HSE06 on r2SCAN geometries gives substitutional In on the Si site at the interstitial-type Frank partial dislocation in Si [Fd-3m, #227] (Burgers vector 1/3⟨111⟩, line along ⟨110⟩, fault plane (111), core structure: 5/7 ring, with every atom fourfold, one defect per 15.4 Å of line) (remark: the same calculation in r2SCAN missed its lab check) a dislocation binding energy for a Fermi level 0.19 eV above the valence band maximum, positive if attractive of 1.74 eV and a dislocation binding energy for a Fermi level 0.8 eV above the valence band maximum, positive if attractive of 1.03 eV.

HSE06 on r2SCAN geometries predicts that the N vacancy at the threading mixed (a+c) dislocation in GaN [P63mc] (Burgers vector 1/3⟨11-23⟩, line along [0001], glide plane (1-100), lowest core structure found, one defect per 10.4 Å of line) (remark: the same calculation in r2SCAN missed its lab check in Si; may not be converged with the cell's size) has an Eb to the dislocation (q = +1, Eb > 0 attractive) of 2.78 eV.

DFT-r2SCAN predicts that substitutional In on the Si site at the Si-core 30° Shockley partial in the basal plane of SiC [P6_3mc, #186] (4H polytype, Burgers vector 1/3⟨1-100⟩, line along ⟨11-20⟩, glide plane (0001), core structure: glide set, with its core atoms paired along the line, one defect per 12.3 Å of line) (remark: this method missed its lab check in Si) has an Eb to the dislocation (q = -1, Eb > 0 attractive) of 0.76 eV and an Eb to the dislocation (q = 0, Eb > 0 attractive) of 1.24 eV.

HSE06 on r2SCAN geometries gives P_Ge at the 90° Shockley partial in Ge [Fd-3m, #227] (Burgers vector 1/6⟨112⟩, line along ⟨110⟩, glide plane (111), core structure: glide set, with the double-period reconstruction, one defect per 16.1 Å of line) (remark: the same calculation in r2SCAN missed its lab check in Si; an electronic state is unsure) a dislocation binding energy for a Fermi level 0.04 eV above the valence band maximum, positive if attractive of 0.39 eV and a dislocation binding energy for a Fermi level 0.61 eV above the valence band maximum, positive if attractive of 0.39 eV.

dielectric-dependent r2SCAN hybrid on r2SCAN geometries gives Te on As's site at the As core of the 30° Shockley partial in GaAs [F-43m] (Burgers vector 1/6⟨112⟩, line along ⟨110⟩, glide plane (111), core structure: glide set, with its core atoms paired along the line, one defect per 16.0 Å of line) (remark: the same calculation in r2SCAN missed its lab check in Si; the core shifts or is rebuilt, so it depends on the defects' spacing; includes the potential of a charged line, which depends on the cell) a binding energy to the dislocation (positive = attractive) for a mid-gap Fermi level, charge state -1 at the core and +1 in the bulk of 0.51 eV.

r2SCAN on PBEsol geometries predicts that interstitial molybdenum atom at the 71° 1/2⟨111⟩ dislocation (mixed character) in Mo [Im-3m, #229] (Burgers vector 1/2⟨111⟩, line along ⟨111⟩, glide plane (110), one defect per 8.1 Å of line) (remark: this method missed its lab check in other metals; may not be converged with the cell's size) has a binding energy to the dislocation (positive = attractive) of 6.92 eV.